According to r2SCAN on HSE06 geometries, Co on Si's site in 3C-SiC (space group F-43m) (3C polytype, charge -2, spin 3/2, about Td symmetry, nucleus: Si with 4 C at 1.82 to 1.90 Å, 3.07 Å from the atom with the most spin, mean of 12 alike) (remark: the isotropic part lacks core polarization) has an isotropic part of the ²⁹Si hyperfine tensor of -1.79 MHz and a silicon-29 dipolar hyperfine coupling constant (A∥ − A<sub>iso</sub>)/2 of -0.22 MHz.